Calculated properties

With PBEsol, we obtain for a neutral Rh-on-vanadium antisite defect ($\mathrm{Rh_{V}}$) (site 2 of 4) in RhV$_{15}$ (No. 221) (calculated in a cell of 32 atoms) a density of states within about 0.4 eV of the Fermi level of 1.237 states/eV per atom. Calculations on ordered Ba$_{0.5}$Ca$_{0.5}$Au (No. 123) with PBEsol yield a density of states within about 0.2 eV of the Fermi level of 0.659 states/eV per atom, a mean Fermi velocity of 5.263 10⁵ m/s, a shear modulus (Hill average) of 19.94 GPa, a Young's modulus (Hill average) of 52.46 GPa, an elastic constant C11 of 68.46 GPa and an elastic constant C12 of 33.85 GPa. With r²SCAN, we obtain for a neutral P vacancy (site 1 of 2) in In2PSb (P-3m1) (36-atom cell, from the pure elements) (remark: doubtful) a defect formation energy of 0.87 eV. With r²SCAN, we obtain for a neutral missing Mn atom ($\mathrm{v_{Mn}}$) in MnUBa$_2$O$_6$ (No. 225) (relative to the pure elements, supercell of 40 atoms) a defect formation energy of 3.24 eV. With r²SCAN, we obtain for B at the Al position ($\mathrm{B_{Al}}$) (site 2 of 5) in Al$_5$Ga$_3$P$_5$Sb$_3$ (No. 25) (1/10 substitution) a lattice constant a of 4.001 Å, a lattice constant b of 4.018 Å, a lattice constant c of 22.66 Å, a mean distance from the doped site to its 4 nearest neighbours of 2.199 Å and a change in volume per atom of -2.959 %. Calculations on Hf at the Ti position ($\mathrm{Hf_{Ti}}$) in Ni$_3$Ti$_2$Si$_4$ (No. 14) (1/8 substitution) with r²SCAN yield a lattice constant a of 7.151 Å, a lattice constant b of 6.678 Å, a lattice constant c of 5.045 Å, a mean distance from the doped site to its 18 nearest neighbours of 2.923 Å and a change in volume per atom of 0.905 %. With rVV10, we obtain for MnCo2Al (Fm-3m) a density of states within about 0.4 eV of the Fermi level of 0.649 states/eV per atom, a spin polarisation near the Fermi level of 74.51 % and a largest spin moment on one atom of 2.513 μB. Calculations on a FeNb$_8$(0 1 0) slab (No. 69) (d$_{slab}$ = 4.8 Å) with PBEsol yield a surface energy of 2.63 J/m2. With r²SCAN+SOC, we obtain for an Au$_2$YMg(10-10) slab (No. 194) (d$_{slab}$ = 8.0 Å) a work function of 3.87 eV. Calculations on Rb$_2$TeSe$_2$ (No. 36) with HSE06 yield a lattice constant a of 8.047 Å, a lattice constant b of 11.16 Å, a lattice constant c of 8.151 Å, a density of 4.143 g/cm³, a mean distance to the nearest neighbour of 2.950 Å and a shortest distance between two atoms of 2.553 Å. Calculations on ZnAgPS$_2$O$_2$ (No. 5) with WC yield a mean electron mass of 0.30 m_e. Calculations on cubic Laves phase Rh$_2$Pu with PBEsol yield a density of states within about 0.4 eV of the Fermi level of 2.200 states/eV per atom, a spin polarisation near the Fermi level of 76.63 % and a largest spin moment on one atom of 4.786 μB. Calculations on the (10-10) surface of Hf6VAs2 (P-62m) (12.7 Å film) with PBEsol+DMFT yield a largest lasting moment of a d shell in the paramagnet of 0.138 μB, a largest instantaneous moment of a d shell of 1.856 μB and a mass enhancement of the quasiparticles of 1.023. Calculations on a neutral missing Pt atom ($\mathrm{v_{Pt}}$) in Pt$_2$RhSc (No. 123) (calculated in a cell of 32 atoms) with r²SCAN+SOC yield a density of states within about 0.4 eV of the Fermi level of 0.774 states/eV per atom. With HSE06, we obtain for Ta at the Ti position ($\mathrm{Ta_{Ti}}$) (next to 4 Cu and 4 Ru) in CuRu$_3$Ti$_4$ (No. 47) (1/16 substitution) a density of states within about 0.4 eV of the Fermi level of 0.391 states/eV per atom. With PBEsol, we obtain for the (100) surface of FeIr2Rh (I-4m2) (7.5 Å film) a density of states within about 0.2 eV of the Fermi level of 1.213 states/eV per atom, a spin polarisation near the Fermi level of 2.80 % and a largest spin moment on one atom of 2.991 μB. With HSE06, we obtain for Al$_2$NP (No. 26) a calculated smallest direct gap of 1.502 eV and a hole mass (harmonic mean over directions) of 0.436 m_e. Calculations on a Bi$_2$Te$_2$Se(0 1 0) slab (No. 11) (d$_{slab}$ = 4.3 Å) with TM yield an ionization energy of 5.32 eV. Calculations on a neutral missing Te atom ($\mathrm{v_{Te}}$) (next to 1 Hf and 2 Ta) in TaHfSe$_2$Te$_2$ (No. 2) (calculated in a cell of 24 atoms) with r²SCAN yield a density of states within about 0.4 eV of the Fermi level of 0.387 states/eV per atom. With r²SCAN, we obtain for LuHOS (No. 11) an energy of formation of -2.24 eV/atom. Calculations on Al$_3$NiPt$_2$ (No. 160) with r²SCAN yield an energy of formation of -0.71 eV/atom. Calculations on a neutral missing Ga atom ($\mathrm{v_{Ga}}$) (site 3 of 5) in AlGa$_5$N$_4$As$_2$ (No. 8) (relative to the pure elements, supercell of 36 atoms) with TM (remark: doubtful: it includes the strain energy of another functional's geometry) yield a defect formation energy of 2.69 eV. With rVV10, we obtain for Ga at the Mg position ($\mathrm{Ga_{Mg}}$) in MgCa$_2$O$_3$ (No. 164) (1/4 substitution) (remark: doubtful: the moment doesn't fit the electron count, so bands are partly filled on this k-mesh) a net spin moment of the cell of 0.872 μB and a largest spin moment on one atom of 0.307 μB. Calculations on a Co$_4$Fe(1 1 0) slab (No. 87) (d$_{slab}$ = 4.4 Å) with PBEsol yield a mean distance to the nearest neighbour of 2.331 Å, a distance between the film's outermost nuclei of 3.272 Å and a shortest distance between two atoms of 2.300 Å. Calculations on a Sn$_6$CuAu$_2$Ni$_3$(10-10) slab (No. 162) (d$_{slab}$ = 12.2 Å) with N12 yield a work function of 4.15 eV. Calculations on neutral interstitial Cu ($\mathrm{Cu_{i}}$) in Al$_4$InAs$_4$Sb (No. 160) (calculated in a cell of 40 atoms) with SCAN0 yield a calculated widest gap near the Fermi level of 0.456 eV and a calculated gap between filled and empty levels of 0.000 eV. Calculations on Rh$_2$Mo (No. 62) with r²SCAN yield a lattice constant a of 4.752 Å, a lattice constant b of 4.339 Å and a lattice constant c of 8.263 Å. Calculations on Ca substituting for Mg in Mg2MnO3 (C2/m) (1 in 8) with HSE06 yield a substitution energy of 0.34 eV. With HISS, we obtain for a CoFeSi(0 1 0) slab (No. 62) (d$_{slab}$ = 5.6 Å) a net moment of 1.56 μB/atom. Calculations on MnFe3Co (Cmmm) with r²SCAN (remark: doubtful) yield a lowest optical phonon at the zone centre (negative if imaginary) of -73.33 cm⁻¹. Calculations on a neutral Y-on-Pt antisite defect ($\mathrm{Y_{Pt}}$) (4-fold site) in Pt$_3$FeY$_2$Ge$_4$ (No. 115) (calculated in a cell of 30 atoms) with PBEsol yield a mean outward shift of the defect site's first shell of neighbours of 0.202 Å and a largest shift of a host atom of 0.225 Å. With r²SCAN+SOC, we obtain for PdPtSc$_2$ (No. 225) (remark: doubtful: it includes the strain energy of another functional's geometry) an energy of formation of -1.14 eV/atom.